First-principles data

- B-Lu co-doped wurtzite AlN with 8.33% B and 8.33% Lu on the cation sites, relaxed lattice parameters and positions (zero stress), one Al40B4Lu4N48 SQS, no configurational averaging: r2SCAN+rVV10 (remark: this method missed its lab check) k_t^2 7.4 %
- Ca-Si co-doped wurtzite GaN with 16.7% Ca and 16.7% Si on the cation sites, (0001) film, in-plane biaxial strain -2%, a single quasi-random Ga32Ca8Si8N48 configuration: GGA-PBEsol (remark: not checked against measurements; functionals disagree widely) k_t^2 0.5 %
- Ca-Hf co-doped wurtzite AlN with 16.7% Ca and 16.7% Hf on the cation sites, (0001) film, in-plane biaxial strain +2%, a single quasi-random Al32Ca8Hf8N48 configuration: DFT-LDA (remark: the same calculation in r2SCAN+rVV10 missed its lab check) k_t^2 24.0 %
- wurtzite Al0.83Sc0.17N with Y on 4.17% of the cation sites, stress-free, one quasi-random Al38Sc8Y2N48 cell: DFT-LDA (remark: the same calculation in r2SCAN+rVV10 missed its lab check) k_t^2 14.8 %
- wurtzite ZnO doped with 4.17% Be on the cation sites, relaxed lattice parameters and positions (zero stress), one Zn46Be2O48 SQS, no configurational averaging: r2SCAN+rVV10 (remark: not checked against measurements) k_t^2 8.1 %
- wurtzite Al0.67Sc0.33N with Gd on 16.7% of the cation sites, stress-free, one quasi-random Al24Sc16Gd8N48 cell: r²SCAN (remark: the same calculation in r2SCAN+rVV10 missed its lab check) k_t^2 21.6 %
- wurtzite GaN with Sc on 25% of the cation sites, with the dopants confined to every second basal plane, stress-free, Ga36Sc12N48 cell: r²SCAN (remark: not checked against measurements) k_t^2 3.9 %
- wurtzite GaN with La on 33.3% of the cation sites, stress-free, one quasi-random Ga32La16N48 cell: r²SCAN (remark: not checked against measurements) k_t^2 2.4 %
- wurtzite GaN doped with 33.3% Y on the cation sites, relaxed lattice parameters and positions (zero stress), one Ga32Y16N48 SQS, no configurational averaging: DFT-LDA (remark: not checked against measurements) k_t^2 11.9 %
- wurtzite Al0.67Sc0.33N doped with 16.7% Y on the cation sites, (0001) film, in-plane biaxial strain 0%, a single quasi-random Al24Sc16Y8N48 configuration: r2SCAN+rVV10 (remark: this method missed its lab check) k_t^2 26.9 %
- Ca-Ti co-doped wurtzite AlN with 8.33% Ca and 8.33% Ti on the cation sites, (0001) film, in-plane biaxial strain -2%, a single quasi-random Al40Ca4Ti4N48 configuration: GGA-PBEsol (remark: the same calculation in r2SCAN+rVV10 missed its lab check) k_t^2 5.0 %
- Mg-Sn co-doped wurtzite AlN with 16.7% Mg and 16.7% Sn on the cation sites, relaxed lattice parameters and positions (zero stress), one Al32Mg8Sn8N48 SQS, no configurational averaging: HSE (remark: the same calculation in r2SCAN+rVV10 missed its lab check) k_t^2 7.8 %